Simulation summary

## NiPdF5 (P-1)
r²SCAN+U results
C44: 27.7 GPa
C55: 37.1 GPa
C66: 17.8 GPa
C14: 13.1 GPa
C15: 13.4 GPa
C16: 13.2 GPa

## Y₂InS (R3m, No. 160)
r²SCAN+rVV10 results
ε1 at 633 nm: -0.47
imaginary part of the dielectric function at 633 nm: 16